According to DFT-r2SCAN, a Zn atom (bonded to 4 O; 3.44 Å from the defect) at an O vacancy (charge +2; the missing O was bonded to 2 In and 1 Ga; nearest metals In at 2.5 Å, In at 2.6 Å, Ga at 2.6 Å, Ga at 3.2 Å and Zn at 3.2 Å) in a-InGaZnO$_4$ (cooling rate 3 K/ps) (remark: not checked against measurements; a learned potential made the glass; without the cell's charged background, about 0.2 eV higher per unit of positive charge; with the core hole its sign may differ) has a Zn 1s XPS binding energy shift (initial-state approximation) referenced to the mean of all Zn sites in the defect-free film of -0.12 eV and a defect-induced initial-state shift in the Zn 1s binding energy of the same atom of -0.30 eV.